Simulation summary

crystal, symmetry, case, functional, mean atomic volume [Å³ per atom]
chalcopyrite CuGaTe2, I-42d, -, MACE-MPA-0 (machine-learned potential), 28.3
hexagonal RhIr, #187, -, LDA, 13.6
orthorhombic Ni2LaPC, #63, -, HISS+SOC, 14.0
tetragonal B5N4Sb, #82, -, PET-MAD-S 1.6+D3(BJ) (machine-learned potential), 8.0
trigonal Ba3OS2, #164, -, LDA, 26.7
rhombohedral Sn3HfS6Se2, #166, -, PET-MAD-S 1.6 (machine-learned potential), 24.4
tetragonal PdRhTi4, #123, -2% biaxial strain in the (001) plane, PET-OMat-S (machine-learned potential), 15.7
monoclinic Ag2La2O5, #12, -, HSE06, 15.2
monoclinic NaK2RbBr4, #10, +3% biaxial strain in the (001) plane, rev-vdW-DF2, 36.3
monoclinic PtLi2K2O4, #12, +1% uniaxial strain along [001], PBEsol, 12.0
cubic Ir4YCa, #216, -, PET-OMAD-S (machine-learned potential), 17.5
tetragonal Fe2GaV, #123, -, r2SCAN, 11.4
monoclinic FeMn3B4, #6, -, PET-OMat-S (machine-learned potential), 8.3
rhombohedral InB4NAs4, #160, -, r2SCAN+SOC, 14.2
orthorhombic Al2GaIr, #63, -, r2SCAN, 15.2
monoclinic AuAg2Na3C6, #12, -, r2SCAN, 18.2